Simulation summary

DFT-PBEsol gives scandium trialuminide (Al3Sc) in Pm-3m (L1_2 structure, equibiaxial tension in the (111) plane with equal in-plane strains, free along the normal) an average biaxial true stress at 0.8% equibiaxial strain of 1.69 GPa, an average biaxial true stress at 2% equibiaxial strain of 3.91 GPa, an average biaxial true stress at 4% equibiaxial strain of 6.78 GPa, an average biaxial true stress at 6% equibiaxial strain of 9.01 GPa, an average biaxial true stress at 8% equibiaxial strain of 10.7 GPa and an average biaxial true stress at 10% equibiaxial strain of 11.9 GPa.